First-principles data

Q: What does transition-state theory on rev-vdW-DF2//r2SCAN+rVV10 give for the reaction Ru(C6H6)(chd) → Ru(C6H6)* + chd (with further changes of bonds; Ru(C6H6)(chd) = (benzene)(1,3-cyclohexadiene)ruthenium) on non-crystalline SiO2 with 4.1 surface OH groups per square nanometer (lateral cell area 1.45 nm², under 10 Pa of gas) (remark: this method missed its lab check on sticking probabilities; a lower path may exist; an upper limit; one patch of a glass that a learned potential made; other bonds change too; the adsorbed product is no minimum; the products lie above the transition state; the slab has a lower form)?
A: The log10(net TOF / s⁻¹) at 150 °C, without competing reactions is -9.2, the log10(net TOF / s⁻¹) at 250 °C, without competing reactions is -7.6, the log10(net TOF / s⁻¹) at 350 °C, without competing reactions is -6.5 and the log10(net TOF / s⁻¹) at 450 °C, without competing reactions is -5.8.

Task: estimate the transition-state theory on optB88-vdW//r2SCAN+rVV10 result for the reaction [C6H17N2Si]* + RuCp2 → C5H5* + [C6H17N2Si]Ru(C5H5)* (RuCp2 = bis(cyclopentadienyl)ruthenium) at a full inhibitor layer of bis(dimethylamino)dimethylsilane (bound by SiMe2(NMe2)2 → SiC6H17N2* + ½ H2; 1.9 per nm²) on clean ruthenium (0001) surface (lateral cell area 1.57 nm², under 10 Pa of gas) (remark: not checked against measurements; an unconfirmed saddle; the product can fall back, so it assumes a further step that takes 1 s; with estimated vibrations).
Answer: log10(net TOF / s⁻¹) at 150 °C, without competing reactions -18.9, log10(net TOF / s⁻¹) at 250 °C, without competing reactions -17.9 and log10(net TOF / s⁻¹) at 350 °C, without competing reactions -17.2